Task: estimate the HSE12 result for monoclinic Pb₂Sn₂SeSTe₂ (space group #10) (remark: doubtful: it includes the strain energy of another functional's geometry).
Answer: energy relative to the composition-weighted average of PbSnSeTe and PbSnSTe in their P2/m forms 5.853 meV/atom